Computed values

Calculations on Ag₂MgSe₄Te(110) surface (Imma, no. 74) (t_film = 5.6 Å) with r2SCAN meta-GGA yield an EA of 4.51 eV.

Calculations on GeN₂Sr(110) surface (I4̄2d, no. 122) (t_film = 4.0 Å) with TASK yield an EA of 0.86 eV.

With r²SCAN+rVV10, we obtain for ordered Mg₀.₄Cd₀.₆Se₀.₄Te₀.₆(100) surface (Imm2, no. 44) (t_film = 6.7 Å) (remark: doubtful: the cells may differ in a second way, such as a distortion that only some of them made, so their differences needn't come from the stated change) an EA of 3.74 eV.

With DFT (PBEsol), we obtain for Br₃InSn(112̄0) surface (R3c, no. 161) (t_film = 15.9 Å) an EA of 3.66 eV.

Calculations on Br₂F₃Tl₅(010) surface (C2/m, no. 12) (t_film = 8.6 Å) with HSE03+SOC yield an EA of 2.61 eV.

With DFT (PBEsol), we obtain for Cl₆CsInZn(112̄0) surface (P312, no. 149) (t_film = 12.9 Å) an EA of 3.82 eV.

With WC, we obtain for CsHg₂InSe₄(010) surface (I222, no. 23) (t_film = 12.6 Å) an EA of 3.78 eV.

Calculations on the (110) surface of Sn4SeTe3 (P2/c) (11.1 Å film) with HISS yield an EA of 3.61 eV.

Calculations on ordered LiBaP₀.₅Sb₀.₅(112̄0) surface (P6̄m2, no. 187) (t_film = 9.4 Å) with r2SCAN meta-GGA yield an EA of 1.88 eV.

With r2SCAN meta-GGA, we obtain for CeCoGeH(100) surface (P4/nmm, no. 129) (t_film = 9.9 Å) an EA of 3.31 eV.

With TASK, we obtain for LiPo₂Y(112̄0) surface (R3̄m, no. 166) (t_film = 13.1 Å) an EA of 2.82 eV.

With HSE06 hybrid DFT, we obtain for orthorhombic gadolinium chromite(100) surface (t_film = 11.0 Å) (remark: not the ground state) an EA of 2.66 eV.

Calculations on a sheet of AgC4N3 (Ima2) (2 layers) with rVV10 yield an EA of 2.87 eV.

Calculations on AsGa₂InSb₂(010) surface (Imm2, no. 44) (t_film = 12.9 Å) with DFT (PBEsol) yield an EA of 4.10 eV.

Calculations on Bi₂O₇Si₂(110) surface (C2/m, no. 12) (t_film = 5.6 Å) with r²SCAN+D3(BJ)-ATM yield an EA of 3.40 eV.

Calculations on O₆PtSr₂Ti(100) surface (I4/m, no. 87) (t_film = 5.5 Å) with HISS yield an EA of 3.54 eV.

Calculations on stannite Ag₂CdGeSe₄(100) surface (t_film = 14.7 Å) with HSE06 hybrid DFT yield an EA of 5.13 eV.

Calculations on Ba₂Se₃(110) surface (I4₁md, no. 109) (t_film = 12.8 Å) with rev-vdW-DF2 yield an EA of 3.63 eV.

Calculations on the (10-10) surface of NaN3 (R-3m) (5.3 Å film) with HSE12s yield an EA of 2.06 eV.

Calculations on fluorite neptunium dioxide(311) surface (t_film = 8.0 Å) with r2SCAN meta-GGA (remark: doubtful: the cell isn't fully relaxed) yield an EA of 2.91 eV.

Calculations on a sheet of ordered In₀.₇₅Ga₀.₂₅Te₀.₁₂₅Se₀.₈₇₅ with r²SCAN+D3(BJ) (remark: doubtful) yield an EA of 4.04 eV.

Calculations on the (100) surface of Cs2TeCl4Br2 (I4/mmm) (15.1 Å film) with HISS yield an EA of 3.54 eV.

Calculations on a sheet of Sc2Sb2Se3Te3 (Cm) (2 layers) with rev-vdW-DF2 (remark: doubtful) yield an EA of 4.24 eV.

With r²SCAN+D4, we obtain for Cs₂I₆Th(0001) surface (P3̄m1, no. 164) (t_film = 13.7 Å) an EA of 2.60 eV.